r2SCAN with spin–orbit coupling gives GaCr5 in Cmmm, orthorhombic a MAE density of 0.043 MJ/m³, a MAE of 0.0043 meV per magnetic atom, a μ₀H_K of 0.25 T, a hardness parameter κ of 0.54 and a theoretical maximum energy product of 37 kJ/m³.
r2SCAN with spin–orbit coupling gives (NH4)2Mn(H2P2O7)2·2H2O in P-1, triclinic a MAE density of 0.0042 MJ/m³ and a MAE of 0.0096 meV per magnetic atom.